Mo₃Al [Pm3̄n], free-standing [111] NW (diameter 0.6 nm), 16 atoms/cell, cell formula Al₄Mo₁₂, 300 K, I ∥ wire axis by PBEsol + non-self-consistent spin-orbit coupling on rescaled r2SCAN geometries (remark: not checked against measurements; functionals differ widely on its moments; its moments gain little, and may vanish with more k-points; run without spin, though it may be magnetic) => ballistic conductance for a Fermi level shift of -0.2 eV 0.867 G₀, ballistic conductance for a Fermi level shift of -0.1 eV 0.968 G₀, ballistic conductance for a Fermi level shift of +0.1 eV 0.949 G₀, ballistic conductance for a Fermi level shift of +0.2 eV 1.09 G₀